{"formula": "PbGeTe2", "sg": "R3m, No. 160", "xc": "PBE0", "calculated E_gap [eV]": 1.33}
{"formula": "SnSb", "sg": "P6/mmm, No. 191", "case": "under an applied pressure of 3 GPa", "measured": "SnSb (phase not stated) at ambient pressure: band gap 0 eV (a metal, no gap)", "xc": "r²SCAN+SOC", "calculated E_gap [eV]": 0.00}
{"formula": "α-SnSe", "measured": "band gap 0.86 eV (layered orthorhombic, 298 K)", "xc": "rev-vdW-DF2", "calculated E_gap [eV]": 0.55}
{"formula": "MoTi2ZrN4", "sg": "R3m, No. 160", "case": "under +3.38% shear between [0001] and [1-100]", "xc": "PW91", "calculated E_gap [eV]": 0.00}
{"formula": "ordered Sn0.2Si0.8C", "sg": "I-4m2, No. 119", "case": "(100)-plane biaxial strain: +1.5%", "xc": "DFT (LDA)", "calculated E_gap [eV]": 0.93}
{"formula": "InBi3S3Se3", "sg": "R3m, No. 160", "case": "(001)-plane biaxial strain: -1%", "xc": "PBE+D3(BJ)", "calculated E_gap [eV]": 0.53}
{"formula": "ordered Hf0.5Zr0.5O2", "sg": "P-4m2, No. 115", "case": "+3.6% strain applied along the [001] axis", "xc": "HSE06@PBE", "calculated E_gap [eV]": 6.42}
{"formula": "Y2O3", "sg": "Pbcn, No. 60", "measured": "Y2O3 (Ia-3): band gap 5.6 eV (approximate)", "xc": "HSE06@PBE", "calculated E_gap [eV]": 6.13}
{"formula": "Re3C", "sg": "Cmcm, No. 63", "case": "under an applied pressure of 6 GPa", "xc": "DFT (LDA)", "calculated E_gap [eV]": 0.00}
{"formula": "ordered Ge0.5Sn0.5Cl2", "case": "sheet, using the CdSnCl4 cell parameters", "xc": "DFT-PBEsol", "calculated E_gap [eV]": 2.31}
{"formula": "ordered Na0.8Li0.2Br", "sg": "I4/mmm, No. 139", "case": "-0.5% strain applied along the [001] axis", "xc": "RPBE+D3", "calculated E_gap [eV]": 4.35}
{"formula": "CuRb3O2", "sg": "R-3c, No. 167", "xc": "PBE+rVV10L", "calculated E_gap [eV]": 1.36}